In-Ga-Zn oxide (amorphous, 3:2:1 metal atomic ratio), O atom (bonded to 2 In and 1 Ga; 2.63 Å from the defect) at an O vacancy holding two H (charge +2; as one H on metal and a hydroxyl; the missing O was bonded to 3 In and 1 Ga; nearest metals In at 2.1 Å, In at 2.2 Å, Ga at 2.4 Å, In at 2.4 Å and Ga at 3.7 Å) by LAK on r2SCAN geometries (remark: such values missed their lab check; a learned potential made the glass) -> NQCC C_Q for ¹⁷O 4.69 MHz
amorphous In-Ga-Zn oxide (In:Ga:Zn = 1:4:1), Ga atom (neighbours O at 1.82, 1.82, 1.89 and 1.93 Å; nearest metal Ga at 2.99 Å; 2.37 Å from the defect) at interstitial H (charge +1; as a hydroxyl; nearest metals Ga at 2.3 Å, Ga at 2.4 Å, Ga at 2.7 Å, Ga at 3.0 Å and Ga at 3.0 Å) by DFT (r2SCAN) (remark: such values missed their lab check; a learned potential made the glass) -> ⁷¹Ga quadrupole coupling C_Q (eQV_zz/h) -19.3 MHz, quadrupolar asymmetry parameter η$_Q$ 0.51
InGaZnO4 (R3m) with Ge on 11.1% of the Zn sites (1.4×10²¹ cm⁻³), crystal with Ga and Zn in separate layers, periodic array of neutral dopants, at the undoped r2SCAN lattice, site symmetry m, no spin-orbit coupling by DFT (r2SCAN) (remark: not checked against measurements) -> Fermi energy referenced to the CBM (RBA, dopant-free host, same electron density) 1.875 eV, Fermi-level density of states N(E$_F$) for the same number of electrons in rigid host bands 3.1e+21 per eV per cm³
GaN, Mn substituting for Ga adjacent to P substituting for N, charge +2, spin 1, about C3v symmetry, nucleus: Mn with 3 N at 1.80 Å and 1 P at 2.16 Å, part of the defect and with the most spin by DD-PBE0 on HSE06 geometries -> N↑ − N↓ in the atom's Voronoi cell 2.186 electrons
the reaction ScCp2Cl* → Sc(cyclo[CCHCHCHCH])CpCl* + H* on Sc/Si-terminated ScSi(010) (axes c < a < b) by rev-vdW-DF2 -> transition-state C–H bond length for the bond being broken 1.62 Å, ν‡ (magnitude of the imaginary frequency, fixed slab) 1086 1/cm, Q$_{ads}$^TS (Bader, net) -1.32 e, ZPE(TS) − ZPE(reactant state) -0.19 eV
chlorinated HfO$_2$($\bar{1}$11) (monoclinic) with 2.3 terminal Cl and 6.9 bridging Cl per square nanometre, recoil ejection of Cl from the surface, outermost Cl atom held by 1 Cl-Hf bond to the surface, recoil direction 50° from the outward normal with random open azimuth, 1.31 nm² cell, 0 K by HSE06 on r2SCAN geometries (remark: not checked against measurements) -> E$_{removal}$ (neutral Cl to infinite separation, unrelaxed) 5.23 eV
rutile SnO2 in P42/mnm, N on O's site next to N on O's site, charge +1, spin 1/2, about C1 symmetry, nucleus: Sn with 5 O at 2.03 to 2.08 Å and 1 N at 2.13 Å, 2.13 Å from the atom with the most spin by hybrid DFT (HSE06) (remark: this charge is never the stable one) -> N↑ − N↓ in the atom's Voronoi cell -0.005 electrons, local s-channel spin population (PAW-sphere projection) -0.007 electrons, p contribution to the site's PAW-sphere spin magnetisation -0.006 electrons, integrated d spin density inside the atomic PAW sphere 0.001 electrons, N$_f$↑ − N$_f$↓ in the atom's PAW sphere 0.003 electrons
bixbyite In2O3 in Ia-3, Cd on In's site, C2-symmetric In site, charge -1, no free-carrier scattering, 1e20 defects/cm³ by r2SCAN + T-matrix and Boltzmann transport (remark: this method missed its lab check on dopants that give free carriers; the defect's scattering is probably a little low) -> κ$_L$ (300 K, boundary MFP 20 nm) 3.68 W m⁻¹ K⁻¹, κ$_L$ (300 K, boundary MFP 100 nm) 6.15 W m⁻¹ K⁻¹, κ$_L$ (300 K, boundary MFP 1000 nm) 10.4 W m⁻¹ K⁻¹